Task: estimate the transition-state theory on rev-vdW-DF2//r²SCAN+rVV10 (no better than guessing on published processes) result for the initial uptake of trimethylaluminium with no inhibitor on bare copper(111) versus amorphous Al2O3, OH coverage 7.2 nm⁻² (p_precursor = 10 Pa) (remark: this method missed its lab check on sticking probabilities; first steps on ideal surfaces, not a film's selectivity; one patch of a glass that a learned potential made; the limits are for a further step that takes 1 s or no time; the slab has a lower form; this approach missed its lab check on selectivity; uptake on Cu(111) may be too high).
Answer: lower limit of log10 of the uptake-rate ratio Cu(111)/Al2O3 at 150 °C -7.6, lower limit of log10 of the uptake-rate ratio Cu(111)/Al2O3 at 250 °C -7.1, lower limit of log10 of the uptake-rate ratio Cu(111)/Al2O3 at 350 °C -6.6, maximum log10 ratio of uptake rates, Cu(111) over Al2O3, at 150 °C (upper bound) 0.0, maximum log10 ratio of uptake rates, Cu(111) over Al2O3, at 250 °C (upper bound) -0.1 and maximum log10 ratio of uptake rates, Cu(111) over Al2O3, at 350 °C (upper bound) -0.5